Al1 Li1 Si1 [P4/nmm, tetragonal] | RPBE+D3 | N(E) within ~0.2 eV of EF: 0.163 states/eV per atom
TiTaN [Cmmm] | PBEsol | N(E) within ~0.2 eV of EF: 0.545 states/eV per atom
Al1 Li1 Si2 Y1 [Imm2, orthorhombic], (100)-oriented surface, 6.0 Å film | PBE | N(E) within ~0.2 eV of EF: 0.532 states/eV per atom
Co1 Ir1, (001) surface slab, about 9 Å thick ({311} on the underlying cubic axes), with Al for the outermost Ir | PBEsol (remark: doubtful) | N(E) within ~0.2 eV of EF: 1.123 states/eV per atom
molybdenum, (110) surface slab, about 9 Å thick, with Ta for the outermost Mo | r2SCAN | N(E) within ~0.2 eV of EF: 0.638 states/eV per atom
Ba1 Pt1 Si3 [I4mm, tetragonal], (100)-oriented surface, 8.8 Å film | r²SCAN+rVV10 (remark: doubtful) | N(E) within ~0.2 eV of EF: 0.363 states/eV per atom
Hf1 S4 V1 [P2/m, monoclinic] | PBEsol | N(E) within ~0.2 eV of EF: 0.462 states/eV per atom | spin polarization around the Fermi energy: 84.28 % | maximum spin magnetic moment on a single atom: 1.270 μ_B
eta-AuSn₄ [Ccce, orthorhombic], (110)-oriented surface, 5.8 Å film | PBE (remark: doubtful) | N(E) within ~0.2 eV of EF: 0.458 states/eV per atom
Pd, (001) film, about 10 Å thick, with Co for the outermost Pd | PBEsol | N(E) within ~0.2 eV of EF: 1.305 states/eV per atom | spin polarization around the Fermi energy: -72.64 % | maximum spin magnetic moment on a single atom: 2.066 μ_B
Hf2 N3 Nb1 [Immm, orthorhombic], (001)-oriented surface, 9.5 Å film | PBE | N(E) within ~0.2 eV of EF: 0.511 states/eV per atom
Se6 Sn2 Ti1 [R3̄, rhombohedral] | PBE+D3(BJ) | N(E) within ~0.2 eV of EF: 0.438 states/eV per atom
Nb1 Pt2 [Immm, orthorhombic], (001)-oriented surface, 16.9 Å film | PBEsol | N(E) within ~0.2 eV of EF: 0.775 states/eV per atom